First-principles data

With r²SCAN+rVV10, without spin-orbit coupling, we obtain for β-BaCu2S2 an electron effective mass m* of 0.31 mₑ.

Calculations on cubic indium(I) chloride [Fm-3m] with r²SCAN yield an electron effective mass m* of 0.31 mₑ.

Calculations on RaBaZnN2 [P4/mmm] (carriers: both) with HSE06 with spin-orbit coupling where it matters yield an electron effective mass m* of 0.67 mₑ.

With r²SCAN, we obtain for Ca3MgSi2 [P21/m] an electron effective mass m* of 0.24 mₑ.

With r²SCAN, we obtain for SrCaSn2O6 [R3] an electron effective mass m* of 0.39 mₑ.

Calculations on SrSb2O6 [C2/m] with r²SCAN yield an electron effective mass m* of 0.43 mₑ.

Calculations on rhombohedral Ba2NbSbO6 [R3] with r²SCAN yield an electron effective mass m* of 1.32 mₑ.

Calculations on rhombohedral calcium cyanamide [R-3m] with r²SCAN yield an electron effective mass m* of 0.61 mₑ.

With r²SCAN+rVV10, we obtain for BiPdNbO5 [Pm] an electron effective mass m* of 0.57 mₑ.

Calculations on tetragonal Li4BeP2 [P-4m2] with r²SCAN yield an electron effective mass m* of 0.61 mₑ.

Calculations on tetragonal BaFeO2F [P4/mmm] with r²SCAN yield an electron effective mass m* of 11.95 mₑ.

With r²SCAN+rVV10, we obtain for trigonal ordered SiI0.5Br0.5 [P3m1] an electron effective mass m* of 0.32 mₑ.

With r²SCAN, we obtain for tetragonal lead(II) tungstate an electron effective mass m* of 1.12 mₑ.

Calculations on orthorhombic Ag2CdTeI2 [Imm2] with r²SCAN+rVV10 yield an electron effective mass m* of 0.17 mₑ.

Calculations on trigonal Te4S [P3_221] with r²SCAN yield an electron effective mass m* of 0.30 mₑ.

With r²SCAN, we obtain for K3TlF4 [R3m] an electron effective mass m* of 0.75 mₑ.